Simulation summary

When a surface Rh atom (bonded to H and 9 Rh, and to Si of the adsorbate; 0.1 Å above the adsorbate-free surface's top heavy atom) beside the adsorbed product of the step SiH2Cl* → SiH2* + Cl* (earlier: SiH2Cl2 dissociates at its bond to Cl) on clean Rh(111) (coverage 1.01 × 10¹⁴ cm⁻²) is calculated with r²SCAN on r²SCAN+rVV10 geometries (remark: the product may have lower forms), the Rh Bader charge (ground state) is -0.31 e and the atoms-in-molecules (AIM) charge on Rh with the core vacancy present and its charge counted is -0.36 e.